DFT results

r2SCAN meta-GGA predicts that Ti$_{3}$Co$_{2}$Ag$_{3}$ [P$\bar{6}$2m] (cell parameters taken from Ti$_{3}$Co$_{2}$Cu$_{3}$) has an average nearest-neighbor distance of 2.481 Å and a mean distance between the silver site and the 12 closest atoms of 2.717 Å. r2SCAN meta-GGA predicts that GeO2 [Pna21] (-0.5% uniaxial strain along [100]) (remark: doubtful: two programs disagree under PBEsol) has an average nearest-neighbor distance of 1.741 Å, a minimum distance from O to its nearest neighbors of 1.741 Å and a largest O–ligand distance in the first coordination shell of 1.748 Å. r2SCAN meta-GGA gives BeMgSi$_{2}$As$_{4}$ [I$\bar{4}$2m] (cell parameters taken from BeMgGe$_{2}$As$_{4}$) an average nearest-neighbor distance of 2.362 Å and a mean distance between the silicon site and the 4 closest atoms of 2.436 Å. r2SCAN meta-GGA predicts that CdHfN2 [R-3m] (+1.6% biaxial strain in the (0001) plane, other dimensions held) has an average nearest-neighbor distance of 2.300 Å, a minimum distance from Cd to its nearest neighbors of 2.491 Å and a largest Cd–ligand distance in the first coordination shell of 2.491 Å.